Calculated properties

compound  symmetry  method  result
CoNiPd₄  C2/m, No. 12  r²SCAN  shortest Ni–Pd distance 2.58 Å; shortest Co–Pd distance 2.59 Å
K₃AgNp₂O₉  P3̄m1, No. 164  r²SCAN  shortest Np–O distance 1.93 Å; shortest Ag–O distance 2.35 Å; shortest K–O distance 2.98 Å
SrYAuTe₃  Pnma, No. 62  r²SCAN+rVV10  shortest Au–Te distance 2.80 Å; shortest Y–Te distance 3.02 Å; shortest Sr–Te distance 3.32 Å
La₂Rh₃AuGa₄  P4̄m2, No. 115  r²SCAN  shortest Rh–Ga distance 2.50 Å; shortest Au–Ga distance 2.56 Å; shortest La–Ga distance 3.29 Å
Ni7AlAs2Te2  I4/mmm  r²SCAN  shortest Ni–As distance 2.30 Å; shortest Ni–Al distance 2.50 Å; first-neighbor distance r(Ni–Ni) 2.50 Å; shortest Ni–Te distance 2.57 Å
Nb₂Ni₂Sn  Cmmm, No. 65  r²SCAN  first-neighbor distance r(Ni–Ni) 2.44 Å; shortest Ni–Sn distance 2.56 Å; shortest Nb–Ni distance 2.60 Å
Sc2Ni3Al  P63/mmc  r²SCAN  shortest Ni–Al distance 2.45 Å; shortest Sc–Ni distance 2.81 Å
Ba2P2O7  P1  r²SCAN  shortest P–O distance 1.51 Å; shortest Ba–O distance 2.67 Å